Crystal, System, Method, Remark, "one third of the trace of the 139La hyperfine tensor A, atom with the most spin, charge state 0 [MHz]"
interstitial H near the interface of amorphous La2O3 on amorphous SiO2, "1.8 Å into the amorphous La2O3 from interface 2, bonded to 1 O at charge +1, bonded to 3 La at charge -1", HSE06, "one site in one model; the H stays a proton, with its electrons on the stack's own atoms; this method missed its lab check", 417.5